First-principles data

ScAg<sub>2</sub>Al [Fm-3m, No. 225] by DFT (PBE) → heat of formation -0.34 eV/atom
Cs<sub>2</sub>CaBr<sub>6</sub> [P2/m, No. 10] by r²SCAN+rVV10 → net magnetic moment μ 0.00 Bohr magnetons per atom
LiYTiO<sub>4</sub> [Pnma, No. 62] by r2SCAN meta-GGA → atomic volume 13.1 Å3/atom
(311)-oriented Lu<sub>2</sub>OsIr surface [Fm-3m, No. 225] by r2SCAN meta-GGA → workfunction 3.42 eV
NdBiOS<sub>2</sub> [P4/nmm, No. 129] by a learned potential, on slabs that it relaxed and DFT didn't → Wulff-averaged surface energy from slabs optimized by a machine learning interatomic potential without DFT relaxation 0.53 J/m2, fractional contribution of the dominant facet family to the Wulff surface area, using MLFF-relaxed rather than DFT-relaxed slabs 57 %, Wulff shape flatness (MLIP-relaxed slabs, no DFT relaxation) 2.41, equilibrium crystal shape (ECS) elongation from MLFF-relaxed slabs without DFT relaxation 1, Wulff shape sphericity (MLIP-relaxed slabs, no DFT relaxation) 0.77
K3RhBr6 [P21/c] by r2SCAN meta-GGA → atomic volume 32.4 Å3/atom
H2N–Si–Si–F dimers at +1.5% strain by DFT (PBE) → strain plus steric repulsion energy 0.14 eV per dimer, IE 4.61 eV
isolated Ti impurity in Y<sub>2</sub>O<sub>3</sub> at Δμ(O) = −3.3 eV by HSE06 hybrid DFT (remark: Fermi level 2 eV below the conduction edge) → defect formation energy (DFE) 0.586 eV
Li<sub>4</sub>CuCl<sub>5</sub> [I4/m, No. 87] by HSE06 hybrid DFT → calculated smallest direct gap 4.87 eV
Pr<sub>3</sub>Mg<sub>2</sub>Pd<sub>6</sub> [Im-3m, No. 229] by r2SCAN meta-GGA (remark: 4f levels left out) → calculated band gap 0.00 eV
Pb<sub>2</sub>Al<sub>2</sub>O<sub>5</sub> [Ima2, No. 46] by r2SCAN meta-GGA → crystallographic density D<sub>x</sub> 7.97 g/cm3, energy relative to competing phases 155 meV atom⁻¹, cohesive energy of the solid 5.24 eV/atom [experiment: Pb2Al2O5 (cubic): density 6650 kg/m³]
Na<sub>3</sub>Y<sub>2</sub>Th [P-3m1, No. 164] by r2SCAN meta-GGA → atomic volume 34.4 Å3/atom
(001)-oriented LaPt<sub>3</sub>B surface [P4mm, No. 99] by r²SCAN+rVV10 → E<sub>surf</sub> 1.72 J/m2
V<sub>2</sub>Mo<sub>2</sub>O<sub>11</sub> [P-1, No. 2] by r²SCAN+rVV10 → crystallographic density D<sub>x</sub> 4.11 g/cm3, energy relative to competing phases 20 meV atom⁻¹
Li–O in AlN by VASP (PBE+U) → energy of the defect level above the VB edge 1.341 eV, log₁₀ of the hole capture rate constant -6.40 cm³/s, luminescence energy E<sub>lum</sub> 3.55 eV
CaGeCl4 [P2/c] by r2SCAN meta-GGA → hole self-trapping energy 0.92 eV, self-trapped hole (STH) level above E<sub>v</sub> 2.19 eV